Calculated properties

strontium manganese germanide SrMn₂Ge (space group P6₃/mmc) by DFT (r2SCAN) → net moment 0.00 μB per atom
tin selenide SnSe₃ (space group C2) by r2SCAN+rVV10 → density 5.18 g/cm³, energy above competing phases 17 meV/atom, cohesive energy 3.21 eV/atom
cesium cadmium vanadium selenide Cs₃Cd₂VSe₆ (space group C2/c), start: r²SCAN by derived from DFT (r2SCAN) → band gap of the r2SCAN run from which G0W0 starts 1.04 eV
lithium perchlorate (LiClO₄) (space group Pnma) by diffusion Monte Carlo on cohesion (with LDA's fixed nodes) → cohesive energy by diffusion Monte Carlo 2.86 eV per atom
beryllium aluminum carbide Be₃Al₂C₃ (space group P3m1) by DFT (r2SCAN) → shear modulus 152 GPa, Young's modulus 358 GPa
tribarium tungstate (Ba₃WO₆) (space group Fm3̄m), (311)-oriented surface by DFT (r2SCAN) (remark: perhaps lowered by a distortion) → surface energy 0.85 J/m²
N₂S₃Cl (space group Pbca) by hybrid DFT (HSE06) → calculated band gap 1.82 eV
barium magnesium oxide Ba₃MgO₄ (space group P4/nmm) by r2SCAN+rVV10 → energy of formation -2.86 eV per atom
palladium silicide PdSi₃ (space group I4̄m2) by DFT (r2SCAN) → density 4.29 g/cm³, energy above competing phases 40 meV/atom, cohesive energy 4.74 eV/atom, states at Fermi level 0.12 per eV per atom
TiGe₂O₆ (space group C2/c), (110)-oriented surface by DFT (r2SCAN) → ionization potential 7.91 eV
thulium sesquisulfide (Tm₂S₃) (space group C2/m) by DFT (r2SCAN) → shear modulus 19 GPa, Young's modulus 48 GPa
Sr₃AuPO₂ (space group P3m1) by DFT (r2SCAN) → net moment 0.00 μB per atom
Y₆O₆Te₂ClF (space group R3m) by r2SCAN+rVV10 → energy of formation -3.44 eV per atom
ruthenium phosphide Ru₃P₄ (space group Pm) by r2SCAN+rVV10 → energy of formation -0.61 eV per atom
Cu2SiO3(SeO3) (space group P1) by r2SCAN+rVV10 → largest atomic moment 0.68 μB, magnetisation 0.00 T, lead of parallel spins over the best other order -42 meV per magnetic atom
Ca3N2 (space group C2/m) by DFT (r2SCAN) → net moment 0.00 μB per atom